DFT results

r2SCAN gives SrNiPu2N4 in Cmcm a mean Bader basin volume V_Bader of Sr of 17.5 Å^3, a mean Bader basin volume V_Bader of Ni of 10.7 Å^3, a mean Bader basin volume V_Bader of Pu of 16.4 Å^3 and a mean Bader basin volume V_Bader of N of 13.7 Å^3.
r2SCAN predicts that tetragonal intermetallic CoPt9Zn2 in #123 has a mean Bader basin volume V_Bader of Co of 9.7 Å^3, a mean Bader basin volume V_Bader of Pt of 16.3 Å^3 and a mean Bader basin volume V_Bader of Zn of 9.7 Å^3.
r2SCAN+rVV10 predicts that trigonal La2TeS2 in #164 has a mean Bader basin volume V_Bader of La of 22.2 Å^3, a mean Bader basin volume V_Bader of Te of 45.4 Å^3 and a mean Bader basin volume V_Bader of S of 30.4 Å^3.
r2SCAN gives orthorhombic intermetallic La8RhAl2 in #71 a mean Bader basin volume V_Bader of La of 28.6 Å^3, a mean Bader basin volume V_Bader of Rh of 32.3 Å^3 and a mean Bader basin volume V_Bader of Al of 34.4 Å^3.
r2SCAN+rVV10 predicts that monoclinic K2ThBr4Cl2 in #12 has a mean Bader basin volume V_Bader of K of 23.8 Å^3, a mean Bader basin volume V_Bader of Th of 20.5 Å^3, a mean Bader basin volume V_Bader of Br of 41.6 Å^3 and a mean Bader basin volume V_Bader of Cl of 36.0 Å^3.
r2SCAN gives monoclinic Ac2HgPuO8 (actinium mercury plutonium oxide) in #10 a mean Bader basin volume V_Bader of Hg of 23.8 Å^3, a mean Bader basin volume V_Bader of Ac of 22.3 Å^3, a mean Bader basin volume V_Bader of Pu of 12.6 Å^3 and a mean Bader basin volume V_Bader of O of 14.6 Å^3.
r2SCAN predicts that orthorhombic intermetallic CrIr2 in #62 has a mean Bader basin volume V_Bader of Cr of 9.1 Å^3 and a mean Bader basin volume V_Bader of Ir of 15.8 Å^3.
r2SCAN predicts that monoclinic K3VO4·7H2O in #4 has a mean Bader basin volume V_Bader of K of 20.2 Å^3, a mean Bader basin volume V_Bader of V of 7.7 Å^3, a mean Bader basin volume V_Bader of O of 18.8 Å^3 and a mean Bader basin volume V_Bader of H of 1.8 Å^3.
r2SCAN+rVV10 predicts that tetragonal Ba8P5Se in #82 has a mean Bader basin volume V_Bader of Ba of 28.3 Å^3, a mean Bader basin volume V_Bader of P of 39.5 Å^3 and a mean Bader basin volume V_Bader of Se of 39.2 Å^3.
r2SCAN predicts that Y2Al3 in Cmce has a mean Bader basin volume V_Bader of Y of 18.2 Å^3 and a mean Bader basin volume V_Bader of Al of 25.8 Å^3.
r2SCAN+rVV10 gives tetragonal Ba2Au3GaSb4 (barium gold gallium antimonide) in #115 a mean Bader basin volume V_Bader of Ba of 27.3 Å^3, a mean Bader basin volume V_Bader of Au of 26.6 Å^3, a mean Bader basin volume V_Bader of Ga of 20.8 Å^3 and a mean Bader basin volume V_Bader of Sb of 27.9 Å^3.
r2SCAN+rVV10 gives monoclinic La6PdSe5 (lanthanum palladium selenide) in #12 a mean Bader basin volume V_Bader of La of 23.4 Å^3, a mean Bader basin volume V_Bader of Pd of 34.5 Å^3 and a mean Bader basin volume V_Bader of Se of 32.6 Å^3.
r2SCAN gives tetragonal NaIF4 in #140 a mean Bader basin volume V_Bader of Na of 9.1 Å^3, a mean Bader basin volume V_Bader of I of 21.8 Å^3 and a mean Bader basin volume V_Bader of F of 15.4 Å^3.
r2SCAN gives orthorhombic intermetallic La5Pd6In11 in #65 a mean Bader basin volume V_Bader of La of 23.5 Å^3, a mean Bader basin volume V_Bader of Pd of 22.8 Å^3 and a mean Bader basin volume V_Bader of In of 24.1 Å^3.
r2SCAN predicts that Ca4Sb6O19 in I23 has a mean Bader basin volume V_Bader of Ca of 13.5 Å^3, a mean Bader basin volume V_Bader of Sb of 8.8 Å^3 and a mean Bader basin volume V_Bader of O of 15.0 Å^3.
r2SCAN+U predicts that monoclinic Y3Ga3V2O12 (yttrium gallium vanadium oxide) in #15 has a mean Bader basin volume V_Bader of Y of 12.0 Å^3, a mean Bader basin volume V_Bader of Ga of 8.8 Å^3, a mean Bader basin volume V_Bader of V of 8.0 Å^3 and a mean Bader basin volume V_Bader of O of 13.1 Å^3.
r2SCAN+rVV10 predicts that monoclinic RbInSiTe4 in #11 has a mean Bader basin volume V_Bader of Rb of 30.8 Å^3, a mean Bader basin volume V_Bader of In of 22.7 Å^3, a mean Bader basin volume V_Bader of Si of 15.6 Å^3 and a mean Bader basin volume V_Bader of Te of 47.2 Å^3.
r2SCAN+rVV10 gives CuZnTe2 in I-42d a mean Bader basin volume V_Bader of Cu of 16.4 Å^3, a mean Bader basin volume V_Bader of Zn of 16.8 Å^3 and a mean Bader basin volume V_Bader of Te of 35.8 Å^3.
r2SCAN+rVV10 predicts that orthorhombic Cs2HgSn3S8 (cesium mercury tin sulfide) in #19 has a mean Bader basin volume V_Bader of Cs of 39.5 Å^3, a mean Bader basin volume V_Bader of Hg of 24.7 Å^3, a mean Bader basin volume V_Bader of Sn of 18.1 Å^3 and a mean Bader basin volume V_Bader of S of 32.8 Å^3.
r2SCAN gives orthorhombic intermetallic Mg3Au2In in #26 a mean Bader basin volume V_Bader of Mg of 6.7 Å^3, a mean Bader basin volume V_Bader of Au of 37.4 Å^3 and a mean Bader basin volume V_Bader of In of 22.6 Å^3.
r2SCAN+rVV10 gives orthorhombic FrPaZrTe5 (francium protactinium zirconium telluride) in #51 a mean Bader basin volume V_Bader of Fr of 41.5 Å^3, a mean Bader basin volume V_Bader of Pa of 22.1 Å^3, a mean Bader basin volume V_Bader of Zr of 15.1 Å^3 and a mean Bader basin volume V_Bader of Te of 40.5 Å^3.
r2SCAN predicts that hexagonal intermetallic La5MgIn3 in #193 has a mean Bader basin volume V_Bader of La of 28.2 Å^3, a mean Bader basin volume V_Bader of Mg of 23.8 Å^3 and a mean Bader basin volume V_Bader of In of 41.2 Å^3.
r2SCAN+rVV10 gives Sn5Te4Se in I4/mmm a mean Bader basin volume V_Bader of Sn of 25.4 Å^3, a mean Bader basin volume V_Bader of Te of 37.0 Å^3 and a mean Bader basin volume V_Bader of Se of 32.6 Å^3.
r2SCAN predicts that orthorhombic intermetallic Zr8Fe3Cu in #21 has a mean Bader basin volume V_Bader of Zr of 18.8 Å^3, a mean Bader basin volume V_Bader of Fe of 19.8 Å^3 and a mean Bader basin volume V_Bader of Cu of 19.0 Å^3.